Computed values

Task: estimate the GGA-PBEsol result for P substituting for Ti in Ruddlesden–Popper Sr3Ti2O7 (space group I4/mmm) (1 in 8) (remark: doubtful: the cell isn't fully relaxed).
Answer: M_tot per cell 0.495 Bohr magnetons and largest single-site spin moment (m_max) 0.071 Bohr magnetons

Q: What does GGA-PBEsol give for P replacing O (PO) (site 1 of 4) in Hf₃SnO₈ (space group P2, monoclinic) (site fraction 1/16)?
A: The M_tot per cell is 0.989 Bohr magnetons and the largest single-site spin moment (m_max) is 0.180 Bohr magnetons.

Task: estimate the GGA-PBEsol result for Mo replacing Al (MoAl) in chalcopyrite copper aluminum telluride (site fraction 1/8).
Answer: M_tot per cell 1 Bohr magnetons and largest single-site spin moment (m_max) 0.731 Bohr magnetons

Task: estimate the PBEsol+SOC result for a neutral Mn vacancy defect (VMn) in TiMnO₄ (space group P2/c, monoclinic) (24-atom supercell) (remark: not the ground state).
Answer: M_tot per cell 4.997 Bohr magnetons, largest single-site spin moment (m_max) 2.438 Bohr magnetons and largest magnitude of the atomic orbital moment μL 0.026 Bohr magnetons

Q: What does HSE give for a neutral S vacancy (site 1 of 2) in TlFeS2 (space group C2/m) (32-atom cell)?
A: The M_tot per cell is 28 Bohr magnetons and the largest single-site spin moment (m_max) is 3.418 Bohr magnetons.

Task: estimate the r²SCAN result for a neutral Pt vacancy in Cs2PtSSe (space group Imm2) (35-atom cell) (remark: doubtful: the moment doesn't fit the electron count, so bands are partly filled on this k-mesh).
Answer: M_tot per cell 1.322 Bohr magnetons and largest single-site spin moment (m_max) 0.142 Bohr magnetons

Q: What does rVV10 give for a neutral Hg vacancy (site 3 of 3) in CdHg5S6 (space group P1) (24-atom cell) (remark: doubtful)?
A: The M_tot per cell is 0.344 Bohr magnetons and the largest single-site spin moment (m_max) is 0.133 Bohr magnetons.

Task: estimate the TM result for La substituting for Ba in LiBaP (space group P-6m2) (1 in 8) (remark: doubtful: the moment doesn't fit the electron count, so bands are partly filled on this k-mesh).
Answer: M_tot per cell 0.778 Bohr magnetons and largest single-site spin moment (m_max) 0.100 Bohr magnetons

Task: estimate the GGA-PBEsol result for Zn substituting for Ni (6-fold site) in Ni2Mo3O8 (space group P63mc) (1 in 4).
Answer: M_tot per cell 6 Bohr magnetons and largest single-site spin moment (m_max) 1.480 Bohr magnetons

Task: estimate the mBJ result for Sn substituting for As in Ca2AsI (space group P3m1) (25% Sn).
Answer: M_tot per cell 1 Bohr magnetons and largest single-site spin moment (m_max) 0.450 Bohr magnetons

Task: estimate the PBEsol+U result for Ni substituting for Mn in YMn3Al4O12 (space group Im-3) (1 in 6) (remark: not the ground state).
Answer: M_tot per cell 21 Bohr magnetons and largest single-site spin moment (m_max) 3.933 Bohr magnetons

Q: What does r²SCAN give for a neutral Ti vacancy defect (VTi) (next to 4 Cu and 4 Ru) in Ti₃RuCu₂ (space group P4/mmm, tetragonal) (24-atom supercell) (remark: doubtful)?
A: The M_tot per cell is 5.745 Bohr magnetons.

Q: What does HSE give for Cu substituting for Sn in Sr2SnO4 (space group P42/ncm) (1 in 4)?
A: The M_tot per cell is 1 Bohr magnetons and the largest single-site spin moment (m_max) is 0.588 Bohr magnetons.

Task: estimate the HSE result for a neutral H interstitial in MoRuIrO6 (space group P3m1) (36-atom cell) (remark: doubtful).
Answer: M_tot per cell 7.404 Bohr magnetons and largest single-site spin moment (m_max) 1.792 Bohr magnetons

Q: What does PBEsol+SOC give for a neutral C vacancy in a sheet of CoC4N2H4Cl2 (26-atom cell)?
A: The M_tot per cell is 5.998 Bohr magnetons, the largest single-site spin moment (m_max) is 2.506 Bohr magnetons and the largest magnitude of the atomic orbital moment μL is 0.240 Bohr magnetons.

Q: What does GGA-PBEsol give for Ag substituting for Ru (site 5 of 5) in Ru5Co (space group P-3m1) (2.5% Ag) (remark: doubtful)?
A: The M_tot per cell is 8.688 Bohr magnetons.

Q: What does r²SCAN give for a neutral As interstitial in In5Al2PAs6 (space group Imm2) (28-atom cell) (remark: doubtful: the moment doesn't fit the electron count, so bands are partly filled on this k-mesh)?
A: The M_tot per cell is 0.833 Bohr magnetons and the largest single-site spin moment (m_max) is 0.193 Bohr magnetons.

Task: estimate the rVV10 result for a neutral S vacancy (site 3 of 7) in Hf3ZrS7Se (space group P3m1) (36-atom cell) (remark: doubtful: the moment doesn't fit the electron count, so bands are partly filled on this k-mesh).
Answer: M_tot per cell 1.557 Bohr magnetons and largest single-site spin moment (m_max) 0.245 Bohr magnetons

Task: estimate the r2SCAN+rVV10 result for a neutral H interstitial defect (Hᵢ) in Ba₂F₂BrI (space group P4mm, tetragonal) (24-atom supercell).
Answer: M_tot per cell 1 Bohr magnetons and largest single-site spin moment (m_max) 0.662 Bohr magnetons

Q: What does GGA-PBEsol give for Ba replacing Cs (BaCs) in CsTe (space group Pbam, orthorhombic) (Ba doping level: 12.5%)?
A: The M_tot per cell is 1 Bohr magnetons and the largest single-site spin moment (m_max) is 0.145 Bohr magnetons.

Task: estimate the r²SCAN result for Y replacing Ti (YTi) in ilmenite nickel(II) titanate (site fraction 1/8) (remark: not the ground state).
Answer: M_tot per cell 15 Bohr magnetons and largest single-site spin moment (m_max) 1.645 Bohr magnetons

Q: What does r²SCAN give for Ti replacing Nb (TiNb) in Cs₂AgNbSe₄ (space group Fddd, orthorhombic) (site fraction 1/4) (remark: doubtful)?
A: The M_tot per cell is 0.999 Bohr magnetons.

Task: estimate the r²SCAN result for Sr substituting for Y in hexagonal YH3O3 (space group P63/m) (1 in 4).
Answer: M_tot per cell 0.916 Bohr magnetons and largest single-site spin moment (m_max) 0.086 Bohr magnetons

Q: What does r2SCAN+D4 give for a neutral In vacancy defect (VIn) (site 3 of 4) in In₄GaAl₂As₇ (space group R3m, rhombohedral) (42-atom supercell) (remark: doubtful: the moment doesn't fit the electron count, so bands are partly filled on this k-mesh)?
A: The M_tot per cell is 0.555 Bohr magnetons and the largest single-site spin moment (m_max) is 0.117 Bohr magnetons.

Q: What does GGA-PBEsol give for a neutral Br vacancy defect (VBr) in FrHClBr (space group Pm, monoclinic) (32-atom supercell)?
A: The M_tot per cell is 1 Bohr magnetons and the largest single-site spin moment (m_max) is 0.465 Bohr magnetons.

Task: estimate the r2SCAN+rVV10 result for Nb replacing Mg (NbMg) in wurtzite-derived Mg₂PN₃ (site fraction 1/12).
Answer: M_tot per cell 3 Bohr magnetons and largest single-site spin moment (m_max) 1.411 Bohr magnetons

Task: estimate the r2SCAN+rVV10 result for In substituting for V (10-fold site) in SrV3O7 (space group Pmmn) (1 in 12).
Answer: M_tot per cell 10 Bohr magnetons and largest single-site spin moment (m_max) 0.776 Bohr magnetons

Q: What does vdW-DF give for Ca replacing Sn (CaSn) in ilmenite cadmium metastannate (space group R3̄, rhombohedral) (site fraction 1/8)?
A: The M_tot per cell is 2 Bohr magnetons and the largest single-site spin moment (m_max) is 0.174 Bohr magnetons.

Task: estimate the r²SCAN result for Ta replacing vanadium (Ta(V)) in NaZr₂VF₁₁ (space group C2/m, monoclinic) (site fraction 1/4).
Answer: M_tot per cell 6 Bohr magnetons and largest single-site spin moment (m_max) 2.402 Bohr magnetons

Task: estimate the r²SCAN result for Se replacing Cl (SeCl) in LiAgCl₂ (space group I4̄2d, tetragonal) (site fraction 1/16).
Answer: M_tot per cell 1 Bohr magnetons and largest single-site spin moment (m_max) 0.322 Bohr magnetons

Q: What does LDA give for a neutral P vacancy defect (VP) (site 5 of 8) in Ga₅Al₃P₈ (space group Cm, monoclinic) (32-atom supercell) (remark: doubtful)?
A: The M_tot per cell is 0.000 Bohr magnetons and the largest single-site spin moment (m_max) is 0.000 Bohr magnetons.

Task: estimate the HLE16 result for Cu replacing Si (CuSi) in SiC₂N₄ (space group Pn3̄m, cubic) (site fraction 1/4).
Answer: M_tot per cell 3.001 Bohr magnetons and largest single-site spin moment (m_max) 0.452 Bohr magnetons